Calculated properties

rev-vdW-DF2 gives the band of the umbrella of CH3 bonded to Si (3 modes per cell) at the reacting site after the step SiMe3(NMe2) → SiMe3* + NMe2* on clean β-Ga2O3(010) surface (1.4 nm² surface cell) (remark: such values missed their lab check in r2SCAN+rVV10; the product may have lower forms) a harmonic wavenumber (intensity-weighted mean) of 1235 cm-1.